Q: What does r2SCAN give for ThCu2P2 in P-3m1?
A: The formation energy is -0.88 eV/atom.

Q: What does r2SCAN give for hexagonal LaMg2 in P63/mmc?
A: The formation energy is -0.14 eV/atom.

Task: estimate the r2SCAN result for tetragonal TiSiAs in P4/nmm.
Answer: formation energy -0.66 eV/atom

Q: What does r2SCAN+rVV10 give for rhombohedral Tl2CuInCl6 in R3?
A: The formation energy is -1.21 eV/atom.

Task: estimate the r2SCAN result for orthorhombic Ti2Ge3Se in Cmcm.
Answer: formation energy -0.63 eV/atom

Task: estimate the PBE result for hexagonal Ba5Bi3 in P63/mcm.
Answer: formation energy -0.93 eV/atom

Task: estimate the r2SCAN+rVV10 result for tetragonal Tl2Zn3Se2S2 in P-4m2.
Answer: formation energy -0.72 eV/atom

Q: What does r2SCAN give for orthorhombic CaPoO3 in Pnma?
A: The formation energy is -1.95 eV/atom.

Q: What does r2SCAN give for HAsO2 in Cmm2?
A: The formation energy is -1.15 eV/atom.

Q: What does r2SCAN give for tetragonal LaUTe2 in P4/mmm?
A: The formation energy is -1.38 eV/atom.

Q: What does r2SCAN give for monoclinic SrAl2GeO6 in P21?
A: The formation energy is -2.85 eV/atom.

Q: What does r2SCAN give for trigonal InTiAsO6 in P-31c?
A: The formation energy is -2.14 eV/atom.